First-principles data

Formula & Symmetry & System & Functional & Remark & Result \\
\hline
S_Se in free-standing monolayer 1T-SnSe2 & - & - & rev-vdW-DF2 & - & most stable charge state for E_F at midgap 0.00 e \\
gaseous Cl & - & - & ωB97M-V//ωB97X-D3(BJ) & - & ground-state spin degeneracy 2S+1 2 \\
elementary step SiH3Cl* + * → SiH3* + Cl* on tetragonal MoSi2(112) with Si termination & - & - & harmonic transition-state theory on RPBE//rev-vdW-DF2 & the reactant is unbound in this method, so this means little & log10 k_f(200 °C) in s⁻¹ 6.0; log10 k_f(300 °C) in s⁻¹ 6.9; log10 k_f(400 °C) in s⁻¹ 7.6 \\
substitutional tin (Sn_Ga) with additional fluorine near the a-Al2O3/a-InGaZnO4 heterointerface & - & 0.6 Å into the amorphous InGaZnO4 from interface 1 & HSE & one site in one model; a metastable level; the glass itself may hold the carrier; includes a wider rearrangement of the stack; this method missed its lab check & thermodynamic charge-state transition energy (+1/0) measured from the valence band top of amorphous InGaZnO4 0.74 eV \\
loss of one F atom from adsorbed CF2 to the Ru(0001) surface, leaving CF* and F* & - & - & r²SCAN+rVV10//rev-vdW-DF2 & the same calculation in rev-vdW-DF2 missed its lab check & activation energy from the adsorbed reactant 0.10 eV \\
bare Mo(110) & - & surface Mo atom (bonded to 10 Mo, and to Cl and Si of the adsorbate; 0.1 Å above the adsorbate-free surface's top heavy atom) beside the adsorbed product of the step SiH2Cl* → SiH2* + Cl* (earlier: SiH2Cl2 dissociates at its bond to Cl), coverage 0.89 per nm² & r²SCAN+rVV10 & the product may have lower forms & min. Mo-Mo bond distance 2.64 Å; Mo-Mo bond length (max) 3.22 Å; Mo–Cl bond length to the adsorbate 2.51 Å; Mo–Si bond length to the adsorbate 2.91 Å \\
amorphous indium gallium zinc oxide with an atomic ratio of In:Ga:Zn = 1:2:1 & - & O atom (bonded to 1 In and 2 Ga; 1.82 Å from the defect) at interstitial H (charge -1; as a hydroxyl; nearest metals Ga at 2.5 Å, Ga at 2.6 Å, Zn at 2.6 Å, In at 2.8 Å and Ga at 2.8 Å) & LAK on r²SCAN geometries & such values missed their lab check; a learned potential made the glass; it may ionize in a larger cell; metals trap two of the electrons, and in HSE06 such forms are almost never as stable as charge +1 & ¹⁷O quadrupolar coupling constant C_Q 3.79 MHz \\
OH adsorbed on α-cristobalite SiO2(101) with 2.4 OSiMe3 and 2.4 OH per nm² & - & coverage 0.61 per nm², intact & HSE06-D3//r²SCAN+rVV10 & not checked against measurements; one of several forms of this termination; at best metastable, as a reacted form is lower in r2SCAN+rVV10 & adsorption energy (negative if bound) -0.56 eV \\
WF6 on fluorinated monoclinic HfO2(-111) with 18.3 F/nm² & - & coverage 0.76 per nm², intact & r²SCAN+rVV10 & the surface is metastable, as it has a lower form; a bond of the surface opens & Bader charge on the adsorbate (net, positive for electron loss) 0.02 e; adsorption-induced change in vacuum level, ΔE_vac -0.52 eV \\
amorphous SiO2 with one OH group to six Si (modelled as Si36O75H6) & - & one H2 molecule, at one cell's bottleneck, in a ring of 11 Si and 11 O atoms, centred 2.32 Å from the nearest atom of the undisturbed glass, closest contact H to O 2.25 Å, at the transition state & r²SCAN+rVV10 & the glass is a bond-switching model & highest harmonic vibrational wavenumber of the guest in the rigid glass 4450 1/cm; 2nd highest harmonic normal-mode frequency of the gas species with the glass network fixed 600 1/cm; 3rd highest harmonic vibrational wavenumber of the guest in the rigid glass 380 1/cm; ω_harm of the guest (4th highest mode, fixed host) 240 1/cm \\
polar dissociation of an isolated GeH(CF3) molecule to GeH⁺ and CF3⁻ by electron impact & - & - & B2GP-PLYP-D3(BJ)//ωB97X-D3(BJ) & not checked against measurements & thermochemical onset at 0 K 8.72 eV \\
V_S in free-standing phosphorene-like (puckered) monolayer SnS & - & - & r²SCAN+rVV10 + spin-orbit coupling & an unsure charge correction; such values missed their lab check & (+1/+2) charge transition level above the VBM 0.41 eV; (+1/+2) charge transition level below the CBM 1.38 eV; CTL (+2/+1) w.r.t. vacuum -4.55 eV; (−2/−1) charge transition level above the VBM 1.75 eV; (−2/−1) charge transition level below the CBM 0.03 eV; CTL (-1/-2) w.r.t. vacuum -3.21 eV \\
bimolecular gas-phase exchange TaF5 + BCl3 → TaClF4 + BCl2F & - & - & transition-state theory with Eckart tunneling on PW6B95-D3(BJ)//ωB97X-D3(BJ) & not checked against measurements; overstated, as the saddle lies below the reactants & log10 rate constant (cm3 molecule-1 s-1, 100 °C, high-P limit) -11.4; log10 rate constant (cm3 molecule-1 s-1, 200 °C, high-P limit) -12.1; log10 rate constant (cm3 molecule-1 s-1, 300 °C, high-P limit) -12.5; log10 rate constant (cm3 molecule-1 s-1, 400 °C, high-P limit) -12.8 \\
BuSH adsorbed on bare RuO2(110) & - & coverage 0.85 per nm², reacted: split into C4H9S (on Ru) and H (on O), 1 S-H bond opened & vdW-DF2 & the same calculation in r2SCAN+rVV10 missed its lab check; other products may be lower & reactive adsorption energy E_ads vs. gas-phase adsorbate (more negative = stronger binding) -2.17 eV \\
Hf–N bond cleavage in Hf(OH)3-NH2 (a cluster model of an oxidized hafnium nitride surface) by OH⁻ in aqueous solution & - & 3 further explicit waters, etchant at 1 mol/L, hydrolysis & LC-ωPBE-D3(BJ)/SMD//B3LYP-D4 & this method missed its lab check; the metal has fewer neighbors than in many solids, so may react far more easily than its film; the metal may hold too few waters; ωB97M-V's barriers on metals are below measured ones & Δ‡G at 25 °C (greatest increase from the reactants or any preceding local minimum) 49.5 kJ mol⁻¹; log10 of the per-bond transition state theory rate in s⁻¹ at 25 °C in 1 M etchant 4.1 \\
CuP10 & P-1 & - & RPBE//rev-vdW-DF2 & not checked against measurements & ΔG_f(200 °C) in the harmonic approximation, relative to solid Cu and black P -0.090 eV/atom; ΔG_f(300 °C) in the harmonic approximation, relative to solid Cu and black P -0.089 eV/atom; ΔG_f(400 °C) in the harmonic approximation, relative to solid Cu and black P -0.089 eV/atom \\